Crystal	Case	Functional	Remark	SAM formation energy per molecule vs the unfunctionalized surface and gas-phase precursor (negative if exothermic) [eV]	Reaction energy per unit area relative to the uncoated surface and gas-phase molecules (negative = favorable) [eV/nm²]
bare tetragonal SrTiO3(001), TiO2-ended	ordered monolayer of the amine C6H7N (R-NH2 → RNH2*, R = phenyl), 3.3 molecules per nm², 1 per cell	rev-vdW-DF2	not checked against measurements	-1.33	-4.4